Q: What does SCAN give for ErAG (Er3Al5O12)?
A: The ΔHf is -3.63 eV per atom.

Q: What does r2SCANh give for Cu3CdTi4O12 [Im-3]?
A: The ΔHf is -2.38 eV per atom.

Task: estimate the optB86b-vdW result for Nb2SnC MAX phase [P63/mmc].
Answer: ΔHf -0.50 eV per atom

Experimentally, TaSi2 (P6422) has a formation enthalpy of -28 kcal/mol (298 K).
Task: estimate the vdW-DF-cx result for C40 TaSi2 [P6422].
Answer: ΔHf -0.53 eV per atom

Q: What does HSE06 give for Ba2YGaTe5 [Cmc21]?
A: The ΔHf is -1.52 eV per atom.

Q: What does HSE06+D3 give for rocksalt SrTe?
A: The ΔHf is -2.02 eV per atom.

Q: What does revPBE+D3 give for BaCoF4 [Cmc21]?
A: The ΔHf is -2.76 eV per atom.

Task: estimate the PET-OMATPES (a learned potential that was trained on r2SCAN), at its own relaxed structure and not DFT's result for B19 TiPt.
Answer: ΔHf -1.02 eV per atom

Task: estimate the revTPSS result for C15 ZrV2.
Answer: ΔHf 0.06 eV per atom

Q: What does HSEsol give for hexagonal ReB2 [P63/mmc]?
A: The ΔHf is -0.51 eV per atom.

Task: estimate the revTPSS result for eta-Ti4Ni2O.
Answer: ΔHf -1.10 eV per atom

In the lab, KBH4 (Fm-3m) shows a formation enthalpy of -227.4 kJ/mol (298 K).
Task: estimate the RPBE result for KBH4 [P42/nmc].
Answer: ΔHf -0.37 eV per atom